We ran r²SCAN on orthorhombic AgCuZnSnTe$_{4}$ (No. 39) and found that its energy relative to the I-4 order is 21.94 meV/atom.
When orthorhombic ordered Mg$_{0.25}$Zn$_{0.5}$Hg$_{0.25}$Se (No. 42) is calculated with HSE03 (remark: doubtful: it includes the strain energy of another functional's geometry), the energy relative to the I-4 order is 5.495 meV/atom.
We ran HSE on orthorhombic LiCuAlGaSe$_{4}$ (No. 39) (remark: doubtful: it includes the strain energy of another functional's geometry) and found that its energy relative to the I-4 order is 0.210 meV/atom.
We ran DFT-LDA on monoclinic silver lithium tungsten oxide (AgLiWO$_{4}$) (No. 5) (C2 configuration) (remark: doubtful: it includes the strain energy of another functional's geometry) and found that its energy relative to the I-4 order is 232.7 meV/atom.
When Ag2InSbSe4 (Fmm2) is calculated with HSE, the energy relative to the I-4 order is -20.80 meV/atom.
When SnGe2C4Si (Aem2) is calculated with HSE, the energy relative to the I-4 order is 5.743 meV/atom.
We ran DFT-LDA on orthorhombic ordered Cd$_{0.25}$Hg$_{0.25}$Zn$_{0.5}$S (No. 40) (remark: doubtful: it includes the strain energy of another functional's geometry) and found that its energy relative to the I-4 order is 16.28 meV/atom.
We ran GGA-PBEsol on monoclinic ordered Si$_{0.5}$Ge$_{0.5}$S$_{2}$ (No. 5) and found that its energy relative to the I-4 order is 3.314 meV/atom.